Computed values

crystal	space group	case	functional	remark	result
silica (SiO$_2$)	-	(001) surface slab, ~9 Å thick, outermost O replaced by S	PBEsol	-	conduction band minimum below the vacuum level 4.2 eV
Mo$_3$TaW$_4$	No. 6	-	PBEsol	-	E$_{form}$ 0.1 eV/atom
AuMg$_3$	-	(0001) surface slab, ~8 Å thick, outermost Mg replaced by Mn	LDA	-	DOS within ~0.2 eV of E$_F$ 0.528 states/eV per atom; spin polarization near the Fermi level -6.56 %; maximum local spin moment 3.905 μ_B
ReMo$_3$S$_5$Te$_3$	No. 8	ultrathin sheet, 1-layer slab	PBE+D3(BJ)	-	E$_{form}$ -0.5 eV/atom
Hg$_5$Se$_2$Te$_3$	No. 44	-	revPBE+D3	doubtful: it includes the strain energy of another functional's geometry	E$_{form}$ -0.1 eV/atom
Ag$_2$Co$_2$Si$_3$Ge	No. 6	-	PBEsol	doubtful: the cell and its end members may not have kept one structure	CoAgSi$_2$–CoAgGe$_2$ mixing energy (Pmc21 endmembers as reference) -3.192 meV atom⁻¹
CdI2-type tin diselenide	-	ultrathin sheet, 1-layer slab	PBE+D3(BJ)	-	cleavage energy E$_{cl}$ 0.4 J/m2
anti-Ruddlesden-Popper Sr$_4$Sb$_2$O	-	-	PBE+D4	doubtful: it includes the strain energy of another functional's geometry	E$_{form}$ -1.5 eV/atom
TaAgS$_3$(110) surface	No. 63	film 9.9 angstroms in thickness	rev-vdW-DF2	doubtful: it includes the strain energy of another functional's geometry	surface formation energy 1.1 J/m2
Fe$_3$Mn$_3$HfSi$_5$Ge	No. 1	-	PET-OMat-S (machine-learned potential)	not the ground state	S-wave velocity of the polycrystalline material 3.785 km s⁻¹; Θ$_D$ (elastic) 534.6 K
Sn$_4$S$_5$Se$_3$	No. 6	-	PBE+D3(BJ)	-	hole effective mass (harmonic mean over directions) 0.645 m_0
IrLaGe$_3$(100) surface	No. 107	film 4.4 angstroms in thickness	r2SCAN	-	surface formation energy 1.1 J/m2